At the DFT (r2SCAN) level, the H<sub>i</sub>–Sb<sub>Si</sub> pair in diamond cubic Si shows a pair binding energy for Sb<sub>Si</sub><sup>•</sup> + H<sub>i</sub><sup>•</sup> -> (Sb<sub>Si</sub>-H<sub>i</sub>)<sup>••</sup> (positive means attraction) of -0.43 eV and a pair binding energy for Sb<sub>Si</sub><sup>•</sup> + H<sub>i</sub>′ -> (Sb<sub>Si</sub>-H<sub>i</sub>)<sup>×</sup> (positive means attraction) of 0.99 eV. At the DFT (r2SCAN) level, the (100) tetragonal La<sub>2</sub>ZnGa<sub>10</sub> surface (space group I4/mmm, no. 139) (La<sub>2</sub>ZnGa<sub>10</sub> termination above La<sub>2</sub>ZnGa<sub>10</sub>) shows a direction-averaged surface stress (tensile positive) of 1.8 N/m.